[GFN1-xTB (tight binding)] rhombohedral ordered Ge0.125Si0.875 (space group R3m, no. 160): mean electron mass = 0.34 m_e